Simulation summary

Lead-site cadmium (14-fold site) in Li8Pb3 (C2/m) (sublattice concentration 1/9) was studied in r2SCAN+SOC (remark: doubtful: it includes the strain energy of another functional's geometry), where its substitution energy equals 0.7 eV.